Task: estimate the derived from HSE06, and from the study of doping limits (r2SCAN, against HSE06's band edges) result for orthorhombic Zn$_{4}$PS$_{2}$Br (Pmn2$_{1}$, No. 31).
Answer: energy difference between the n-type and p-type doping limits 0.63 eV